We ran rev-vdW-DF2 on MoO2(CH3C(O)CHC(CH2)O)(acac) adsorbed on Mo(111) (acac: acetylacetonate) and found that its nearest surface Mo distance from adsorbate H is 2.10 Å.